Simulation summary

| formula | case | functional | remark | reaction barrier with respect to the adsorbed initial state [eV] | E(TS) − E(separated reactants) [eV] | reverse activation energy relative to the adsorbed products [eV] | overall E$_a$ (max. rise from any state to a later state, incl. desorption) [eV] |
|---|---|---|---|---|---|---|---|
| low-cristobalite SiO$_2$(101) carrying 4.9 single (Q³) SiOH groups per 100 Å² | reaction O-AlMeCl* + N2O → O-AlCl(OMe)* + N2 (oxidant's insertion; following O-H* + AlMe2Cl → O-AlMeCl* + CH4; the grafted Al is bonded to one O and one OH of the surface), simulation cell of area 1.63 nm² | HSE06-D3(BJ)//r2SCAN+rVV10 | not checked against measurements | 2.03 | 1.75 | 5.32 | 2.03 |